Simulation summary

crystal	symmetry	system	theory	result
ScSb₃Te₆	P2₁/m	-	r2SCAN+rVV10	density 5.82 g/cm³; energy above competing phases 57 meV/atom; cohesive energy 3.16 eV/atom
CBi	P2	-	r2SCAN+rVV10	density 8.46 g/cm³; energy above competing phases 19 meV/atom; cohesive energy 5.11 eV/atom; states at Fermi level 0.07 per eV per atom
Ga2SnTe	R3m	-	r2SCAN+rVV10	density 5.39 g/cm³; energy above competing phases 91 meV/atom; cohesive energy 3.13 eV/atom; states at Fermi level 0.16 per eV per atom
CoFe₃In₃SnO₁₂	P6₃mc	-	r2SCAN+U	shear modulus 72 GPa; Young's modulus 191 GPa
Mg₆CoRu₃	R32	-	r2SCAN	calculated band gap 0.0 eV
chalcopyrite CuBS₂	-	temperature: 300, mass of: Cu, mass: 107.9	Boltzmann equation in PET-MAD, on a structure that the potential relaxed and DFT didn't, with Cu's mass set to 107.9	mean lattice thermal conductivity at 300 K by the Boltzmann equation in a learned potential, with one element's mass changed 10.30 W/(m K); lattice thermal conductivity in its best direction at 300 K by the Boltzmann equation in a learned potential, with one element's mass changed 11.50 W/(m K); lattice thermal conductivity in its worst direction at 300 K by the Boltzmann equation in a learned potential, with one element's mass changed 9.70 W/(m K); ratio of the best direction's lattice thermal conductivity to the worst's at 300 K by the Boltzmann equation in a learned potential, with one element's mass changed 1.19; mean lattice thermal conductivity with one isotope of each element at 300 K by the Boltzmann equation in a learned potential, with one element's mass changed 10.49 W/(m K); mean width of the phonons, as a share of their frequency, at 300 K by the Boltzmann equation in a learned potential, with one element's mass changed 1.87 %
Ca₉Sn₃O	P4/mmm	-	r2SCAN	volume 28 Å³/atom
CaNb2S6	P1	-	r2SCAN	density 3.53 g/cm³; energy above competing phases 105 meV/atom; cohesive energy 4.90 eV/atom; states at Fermi level 0.45 per eV per atom
Mn₃Pd	P4̄m2	-	r2SCAN	formation energy -0.3 eV/atom
NaRuO₃	Pnma	-	r2SCAN	formation energy -1.4 eV/atom
PtSi2O6	P42/mnm	-	r2SCAN	density 7.29 g/cm³; energy above competing phases 144 meV/atom; cohesive energy 5.64 eV/atom
MoPO₄	Cmcm	-	HSE06	calculated least direct gap 3.31 eV
Li₃CoH₆	C2/m	-	r2SCAN	mean energy to give off all its H2 1.30 eV per molecule; mass that it can give off as H2 7.05 %
Zn2HfGeO6	P21/c	-	r2SCAN	density 6.43 g/cm³; energy above competing phases 103 meV/atom; cohesive energy 5.29 eV/atom
Ba(O2)3	C2/c	-	HSE06	calculated band gap 1.2 eV
(100) CdPbAs₈ surface	P1̄	-	r2SCAN+rVV10	work function 4.8 eV
Hf₂O₃(CO₃)	P321	-	r2SCAN	bulk modulus 96 GPa
ScMn₂Si	C2	-	r2SCAN	magnetic moment 0.0 μB/atom
Al₂VO₄	P4₁22	-	r2SCAN	magnetic moment 0.0 μB/atom
La₃V₄Fe₃	P4/nmm	-	r2SCAN	magnetic moment 0.2 μB/atom
LaRuSiO₅	P2₁	-	r2SCAN	volume 12 Å³/atom
Ag3CoF6	R-3m	-	r2SCAN	density 6.03 g/cm³; cohesive energy 3.45 eV/atom
KLaReTcO₆	P6̄m2	-	HSE06	calculated least direct gap 1.68 eV; density 7.26 g/cm³; energy above competing phases 161 meV/atom
GaGeF7	C2	no spin	r2SCAN+U+rVV10	formation energy -2.7 eV/atom